crystal, method, remark, log10 of the compensating charge density in cm⁻³
"crystal of GaAs grown at anion share 0.5 and a temperature of 600 °C, with beryllium doping of 10^15.5 per cm³", VASP (PBEsol), an upper limit, 12
"crystal of MoSe2 grown at anion share 0.9 and a temperature of 1100 °C, with niobium doping of 10^20 per cm³", VASP (PBEsol with hybrid band edges), an upper limit, 12
600 °C-grown Ge with 10^20.18/cm³ Ga doping, "HSE (25% exact exchange in Si, 33% in Ge) defect energies with mass action", an upper limit, 12
"Si, doped with 10^18 cm⁻³ B, grown at 650 °C", VASP (PBEsol with hybrid band edges), an upper limit, 12
"crystal of Cu2O grown at anion share 1 and a temperature of 840 °C, with calcium doping of 10^15.1 per cm³", our DFT code (r2SCAN), -, 15.84
4H-SiC grown at T = 1200 °C with anion share 0.8 and doped with Al to 10^17.7 cm^-3, HSE06 defect energies in mass action, an upper limit, 12
"WS2 grown in a hydrogen ambient (10^−3.5 bar, 950 °C, anion share 0.7) with Ta at a doping level of 10^20.5 cm⁻³ and given a post-growth anneal at 425 °C", HSE06 defect energies with mass action, "hydrogen from H2 or its compound with the anion, whichever gives it the lower chemical potential; an upper limit", 12
"crystal of WSe2 grown at anion share 0.85 and a temperature of 1100 °C, with niobium doping of 10^19.5 per cm³", VASP (PBEsol), an upper limit, 12
"GaAs grown in a hydrogen ambient (10^−1 bar, 600 °C, anion share 0.2) with Mg at a doping level of 10^16.4 cm⁻³ and given a post-growth anneal at 400 °C", our DFT code (r2SCAN), an upper limit, 12
"crystal of GaP grown at anion share 0 and a temperature of 900 °C, with beryllium doping of 10^15.6 per cm³", VASP (PBEsol with hybrid band edges), an upper limit, 12
"Si, doped with 10^20.1 cm⁻³ Ga, grown at 650 °C", our DFT code (r2SCAN), an upper limit, 12
"AlSb, doped with 10^17.6 cm⁻³ Zn, grown at 400 °C with anion share 0.27 and 10^−1 bar of hydrogen, annealed at 400 °C", HSE (33% exact exchange) defect energies in mass action, an upper limit, 12
"crystal of SnSe grown at anion share 1 and a temperature of 340 °C, with sodium doping of 10^18 per cm³", VASP (PBEsol with hybrid band edges), an upper limit, 12
"CuGaO2, doped with 10^19.65 cm⁻³ Mg, grown at 600 °C with anion share 0.67 and copper share 1", our DFT code (r2SCAN), an upper limit, 12
"800 °C-grown ZnTe + 10% CdTe alloy (anion share 0.38, P dopant at 10^16.67 atoms/cm³)", HSE (33% exact exchange) defect energies in mass action, an upper limit, 12
"crystal of SnS grown at anion share 1 and a temperature of 500 °C, with silver doping of 10^15 per cm³", VASP (PBEsol), an upper limit, 12